Simulation summary

Q: What does HSE06 hybrid DFT give for TiLaNO2 (Pmma)?
A: The calculated band gap is 1.77 eV.

Task: estimate the GGA-PBEsol result for GdNb2Al4 (I4/mmm).
Answer: density of states within about 0.2 eV of the Fermi level 0.665 states/eV per atom, spin polarisation near the Fermi level -13.77 % and largest spin moment on one atom 7.025 μB

Task: estimate the GGA-PBEsol result for Al2Ga2N3Sb (Cm).
Answer: energy of formation -0.43 eV per atom

Q: What does r2SCAN meta-GGA give for GaGeP (P3m1)?
A: The energy of formation is -0.31 eV per atom.

Q: What does PET-OMAD-S (machine-learned potential) give for Mg3La4Ge (P4/mmm) (+0.5% biaxial strain in the (110) plane)?
A: The volume is 28.8 Å³ per atom.

Task: estimate the PET-MAD-S 1.6 (machine-learned potential) result for AgNa2AsS4 (I-4) (remark: without LO-TO splitting).
Answer: top optical phonon 393 cm⁻¹

Task: estimate the GGA-PBEsol result for TiMo3Co8 (P3m1).
Answer: density 9.644 g/cm³, mean distance to the nearest neighbour 2.418 Å, lattice constant a 4.615 Å, lattice constant c 7.534 Å and mean distance from the Mo site to its 16 nearest neighbours 2.733 Å

Q: What does r2SCAN+D3(BJ) give for HI (Pnma)?
A: The energy of formation is -0.19 eV per atom.

Task: estimate the PET-MAD-S 1.6 (machine-learned potential) result for W4N3 (Cmmm).
Answer: bulk modulus 327 GPa

Q: What does GGA-PBEsol give for LiRbGeF6 (P312) (biaxially strained by +3% in the (11-20) plane, cell otherwise fixed)?
A: The onset of strong absorption (10 per μm) is 6.923 eV, the reflectance at 589 nm is 2.917 %, the refractive index at 589 nm is 1.412, the extinction coefficient at 589 nm is 0.000, the refractive index at 193 nm is 1.617 and the extinction coefficient at 193 nm is 0.014.

Q: What does MS-B86bl give for Al4CuRu (C2/m) (remark: doubtful: it includes the strain energy of another functional's geometry)?
A: The energy of formation is -0.39 eV per atom.

Task: estimate the MACE-MPA-0 (machine-learned potential) result for Zn2PbMgSe4 (I-42m).
Answer: lowest optical phonon at the zone centre (negative if imaginary) 36.09 cm⁻¹

Q: What does HSE06 hybrid DFT give for Ga4TaZr (P6/mmm)?
A: The density of states within about 0.2 eV of the Fermi level is 0.679 states/eV per atom.

Task: estimate the r2SCAN meta-GGA result for PbInZn4Si2As8 (Amm2).
Answer: density of states within about 0.4 eV of the Fermi level 0.298 states/eV per atom

Task: estimate the HSE06 hybrid DFT result for TiZrRb4As4 (I222).
Answer: calculated smallest direct gap 1.041 eV, shear modulus (Hill average) 8.50 GPa, Young's modulus (Hill average) 22.44 GPa, Poisson's ratio (Hill average) 0.321, longitudinal speed of sound in a polycrystal 2.982 km/s and transverse speed of sound in a polycrystal 1.533 km/s

Task: estimate the N12 result for Pb2Ba2Sb2O (I4/mmm).
Answer: lowest optical phonon at the zone centre (negative if imaginary) -80.65 cm⁻¹

Task: estimate the optB88-vdW result for HfZrB (C2/m).
Answer: density of states within about 0.4 eV of the Fermi level 0.614 states/eV per atom

Task: estimate the PET-MAD-S 1.6 (machine-learned potential) result for Hg5Zn3Se4Te4 (P3m1) (Cm chemical order, 50% hetero-pairs) (remark: without LO-TO splitting).
Answer: top optical phonon 205 cm⁻¹

Q: What does HSE06 hybrid DFT give for Cu2GeSe3 (Cmc21) (-0.5% (010) biaxial strain)?
A: The calculated band gap is 0.97 eV.
When unstrained Cu2GeSe3 (Imm2) is measured, the band gap is 0.78 eV (direct).

Task: estimate the GGA-PBEsol result for Ni2PdMn3Fe6 (P4/mmm) (remark: doubtful; without LO-TO splitting).
Answer: top optical phonon 275 cm⁻¹

Q: What does GGA-PBEsol give for Pd2CoSb8 (P-1)?
A: The density is 8.209 g/cm³, the mean distance to the nearest neighbour is 2.586 Å, the lattice constant a is 5.514 Å, the lattice constant b is 6.531 Å, the lattice constant c is 7.462 Å and the mean distance from the Pd site to its 7 nearest neighbours is 2.780 Å.

Q: What does PBE0 give for K3CsS2 (Fmmm) (remark: doubtful: it includes the strain energy of another functional's geometry)?
A: The energy relative to the P-4m2 order is -1.661 meV/atom.

Task: estimate the r2SCAN meta-GGA result for Nb4Mn4Ni4Al3Ga (P-43m).
Answer: bulk modulus 204 GPa

Q: What does rev-vdW-DF2 give for W2MoS8 (P-3m1)?
A: The energy of formation is -0.28 eV per atom.

Task: estimate the HSE06 hybrid DFT result for SrMgLi2Ga2 (P-3m1) (remark: doubtful: it includes the strain energy of another functional's geometry).
Answer: energy of formation -0.26 eV per atom

Task: estimate the r2SCAN meta-GGA result for Mn2Li14O9 (P-3) (+1% (0001) biaxial strain).
Answer: net moment 0.40 μB per atom

Q: What does GGA-PBEsol give for ZnPt3La2Sb4 (P-4m2)?
A: The density of states within about 0.2 eV of the Fermi level is 0.268 states/eV per atom.

Q: What does GGA-PBEsol give for Pt12Rh2Ir (I4/m) (at 20 GPa)?
A: The reflectance at 589 nm is 78.99 %, the extinction coefficient at 589 nm is 5.493, the refractive index at 193 nm is 1.042 and the extinction coefficient at 193 nm is 1.505.

Task: estimate the HSE06 hybrid DFT result for Cu8V (I4/mmm) (ε_[001] = +4.5%, uniaxial) (remark: not the ground state).
Answer: calculated band gap 0.00 eV

Task: estimate the GGA-PBEsol result for Al4AuCuHf6 (I4/mmm).
Answer: lowest optical phonon at the zone centre (negative if imaginary) 71.86 cm⁻¹

Q: What does r2SCAN+D3(BJ) give for CsRbLi2Br4 (Imm2)?
A: The calculated smallest direct gap is 4.959 eV.

Q: What does HSE06 hybrid DFT give for L12 GaFe3?
A: The net moment is 1.98 μB per atom.